r²SCAN+rVV10//rev-vdW-DF2 gives CH3CH2I* → C2H5* + I* on Ru(0001) precovered with 11.8 F/nm² (periodic surface cell of 1.02 square nanometres) (remark: the same calculation in rev-vdW-DF2 missed its lab check on clean surfaces' barriers; the barrier may be far too high, as the path may not begin at the reactant's lowest pose; only an estimate, as no saddle converged) an activation barrier relative to the adsorbed reactant of 1.80 eV, a transition-state energy relative to the gas-phase reactant of 0.37 eV and a transition-state energy relative to that on the clean surface, both referenced to the gas phase of 1.88 eV. rev-vdW-DF2 gives the reaction Rh(cod)(Cp)* → Rh(Cp)* + cod* on Rh(211) (cod: 1,5-cyclooctadiene) (remark: this method missed its lab check; an adsorbate's ring lies on the surface, and has nearly left its metal; DFT didn't follow the whole path) an activation barrier relative to the adsorbed reactant of 0.45 eV.